Computed values

crystal, symmetry, functional, result
Cu2 Hg1 Se4 Ti1, I-42m, r2SCAN, density 6.138 g/cc; mean nearest-neighbour (NN) spacing 2.449 Å; lattice parameter a 5.760 Å; c 11.28 Å; ⟨d⟩ from the Ti site to its 4 NNs 2.420 Å
Cs1 Cu1 Se2 Zn1, Cmme, HSE06, density 4.897 g/cc; mean nearest-neighbour (NN) spacing 2.611 Å; lattice parameter a 6.323 Å; b-axis lattice constant 14.31 Å; c 6.290 Å; ⟨d⟩ from the Zn site to its 4 NNs 2.510 Å
AuInAt4, I-4, r2SCAN, density 7.100 g/cc; mean nearest-neighbour (NN) spacing 2.860 Å; lattice parameter a 6.557 Å; c 12.53 Å; ⟨d⟩ from the Au site to its 4 NNs 2.881 Å
Al2Cl2I3Br, P1, r2SCAN+D3(BJ), density 3.961 g/cc; mean nearest-neighbour (NN) spacing 2.506 Å; lattice parameter a 6.466 Å; b-axis lattice constant 6.513 Å; c 7.171 Å; mean nearest-neighbour (NN) distance of bromine for a coordination number of 2 2.537 Å
As1 Mn1 Ru2, Fm-3m, r2SCAN, density 10.23 g/cc; mean nearest-neighbour (NN) spacing 2.597 Å; lattice parameter a 5.997 Å; ⟨d⟩ from the As site to its 8 NNs 2.597 Å
Sn5Si3, Cm, r2SCAN, density 4.838 g/cc; mean nearest-neighbour (NN) spacing 2.625 Å; lattice parameter a 14.42 Å; b-axis lattice constant 4.348 Å; c 7.536 Å; conventional unit-cell parameter β 100.0 °
Br4 Ca1 Cs2 I2 Sr1, I4/mmm, HSE06, density 3.675 g/cc; mean nearest-neighbour (NN) spacing 3.184 Å; lattice parameter a 8.279 Å; c 12.75 Å; ⟨d⟩ from the Ca site to its 6 NNs 2.951 Å
Ru1 Ta2 Ti2, I4/mmm, PBEsol, density 11.46 g/cc; mean nearest-neighbour (NN) spacing 2.747 Å; lattice parameter a 3.134 Å; c 16.48 Å; ⟨d⟩ from the Ti site to its 8 NNs 2.791 Å